Simulation summary

## one more PF3 adsorbate on an Ir(111) slab preloaded with 2.9 PF3 per nm², surface cell area 1.03 nm²
r²SCAN+rVV10//rev-vdW-DF2 results
remark: the same calculation in rev-vdW-DF2 missed its lab check on clean surfaces
binding energy to the surface (negative if bound): -2.57 eV
ΔΔE_ads vs. clean surface (positive = weaker binding): -0.07 eV

## solid Ti(C5Me5)(C3H3N2)Cl2 (C3H3N2 has SMILES c1cn[n-]c1), molecular crystal, space group P21/c, 4 formula units per primitive cell
r²SCAN+rVV10//rev-vdW-DF2 results
remark: the same calculation in rev-vdW-DF2 missed its lab check on differences between like compounds
static-lattice sublimation energy: 131.9 kJ/mol
approximate solid-to-gas enthalpy change at 298 K (static energy change − 2RT): 126.9 kJ/mol

## gas-phase reaction Sn(SiH3)4 → Sn(SiH3)3 + SiH3
a collision-limit estimate on r²SCAN-D4//PBE0-D3(BJ) results
remark: not checked against measurements
upper bound on log10(k∞/s⁻¹) at 200 °C: -8.1
upper bound on log10(k∞/s⁻¹) at 300 °C: -3.3
upper bound on log10(k∞/s⁻¹) at 400 °C: 0.0

## NH2* adlayer on ε-TaN(10-11) (N termination), surface cell area 1.12 nm²
rev-vdW-DF2 results
remark: not checked against measurements; the surface itself rearranges; at best metastable in rev-vdW-DF2; a forced packing, past saturation
average formation energy per adsorbate at a coverage of 12.5 nm⁻², relative to gas-phase NH3 and H2: -0.62 eV

## amorphous In-Ga-Zn oxide (In:Ga:Zn = 1:2:1), Ga atom (bonded to 4 O; 3.42 Å from the defect) at an O vacancy holding one H (charge +1; as H on metal; the missing O was bonded to 3 In and 1 Ga; nearest metals In at 1.9 Å, In at 2.5 Å, In at 2.6 Å, Ga at 2.7 Å and Zn at 3.0 Å)
LAK on r²SCAN geometries results
remark: such values missed their lab check; a learned potential made the glass; includes a lasting rearrangement of the glass; the sign means little, as η is near 1
⁷¹Ga C_Q: -11.8 MHz

## otherwise H-covered 4H-SiC(0001) with bilayer steps, reaction C3H8(g) → CH(CH3)2* + H* (dissociative adsorption) at two neighbouring atoms of a step's edge (bare C and bare C), 2.62 nm² cell
r²SCAN+rVV10 results
ZPE correction to the activation barrier, relative to the adsorbed state: -0.17 eV
ΔE_ZPE of the TS with respect to the separated reactants: -0.18 eV
zero-point vibrational contribution to ΔE_ads in the pre-reaction state: -0.01 eV
ΔZPE of reaction (separated reactants → product): 0.02 eV

## HfO2(-111) (monoclinic, hydroxylated, 2.3 terminal OH nm⁻² + 2.3 bridging OH nm⁻²), C atom (bonded to 3 H and Al, and to Hf of the surface; one of 2 alike) of intact adsorbed AlMe3, adsorbate coverage of 0.76 per nm²
HSE06 ΔSCF on r²SCAN+rVV10 geometries results
remark: not checked against measurements
shift in C 1s binding energy from that of C bonded to 3 H and Al in gaseous trimethylaluminum (TMA): -1.30 eV

## InGaZnO4 in the amorphous state, O atom (bonded to 1 In, 2 Ga and 1 Zn; 3.19 Å from the defect) at an O vacancy holding one H (charge -1; as H on metal; the missing O was bonded to 1 In, 1 Ga and 1 Zn; nearest metals In at 1.5 Å, Ga at 1.6 Å, Ga at 2.6 Å, Ga at 3.5 Å and Ga at 3.6 Å)
r2SCAN results
remark: such values missed their lab check; a learned potential made the glass; the structure isn't a minimum in HSE06; metals trap two of the electrons, and in HSE06 such forms are almost never as stable as charge +1
¹⁷O NMR quadrupolar coupling parameter C_Q: -2.04 MHz
asymmetry parameter η of the electric field gradient tensor: 0.52

## gas-phase reaction Al(CH3CH(CH2)CH3)2F → AlH(CH3CH(CH2)CH3)F + CH3C(CH2)CH3
optB88-vdW//PBE0-D3(BJ) results
remark: the same calculation in ωB97M-V missed its lab check on main-group barriers; the saddle lies below the separated products
activation enthalpy ΔH‡ at 298 K, one step: 94.7 kJ/mol

## Ru(0001) (clean surface), reaction Ru(tmm)(CO)3 → Ru(tmm)(CO)2* + CO* (Ru(tmm)(CO)3 = tricarbonyl(trimethylenemethane)ruthenium) at a full inhibitor layer of methanesulfonic acid (bound by MeSO3H → CH3SO3* + ½ H2; 5.7 per nm²), cell footprint 1.57 nm², gas pressure set to 10 Pa
transition-state theory on r²SCAN+rVV10 results
remark: not checked against measurements; a structure isn't fully relaxed; an inhibitor lifts off the surface, over an unknown barrier; from a constrained structure, not a true saddle; includes a rearrangement of the surface; the final products' energy is unknown; the inhibitors move aside, over an unknown barrier; with estimated vibrations
log10(r_net / s⁻¹) per site at 150 °C, competing reactions neglected: -54.9
log10(r_net / s⁻¹) per site at 250 °C, competing reactions neglected: -44.6
log10(r_net / s⁻¹) per site at 350 °C, competing reactions neglected: -37.6

## hydrogen interstitial (H_i) in a-In-Ga-Zn-O with In:Ga:Zn = 2:1:1, average over samples
HISS results
remark: a learned potential made the glass; not checked against measurements
charge transition level ε(+1/-1) below the CBM using the lowest-energy site of each charge state (-1 state restricted to the hydride): -0.67 eV

## Mo(110) surface with a 1/2 ML (2×1) oxygen overlayer in threefold sites, C atom (bonded to H and 2 C; one of 2 alike) of intact adsorbed thiophene, adsorbate coverage of 0.89 per nm²
PBEsol ΔSCF on r²SCAN+rVV10 geometries results
remark: its lab check passed, but had no case like this
C 1s binding energy (referenced to the Fermi level, calibrated to one measured line): 284.47 eV